A Zn atom (bonded to 4 O; 1.80 Å from the defect) at an O vacancy (charge +2; the missing O was bonded to 1 In, 1 Ga and 2 Zn; nearest metals Zn at 1.8 Å, Zn at 1.8 Å, Ga at 2.7 Å, In at 3.0 Å and Zn at 3.0 Å) in amorphous InGaZnO₄ quenched at 3 K/ps was studied in r²SCAN (remark: not checked against measurements; a learned potential made the glass; includes a lasting rearrangement of the glass; without the cell's charged background, about 0.2 eV higher per unit of positive charge; with the core hole its sign may differ), where its initial-state ΔBE(Zn 1s) vs. the Zn mean in the defect-free film equals 0.47 eV and its initial-state Zn 1s core-level shift (CLS) from the same atom's binding energy in the pristine structure equals 0.50 eV.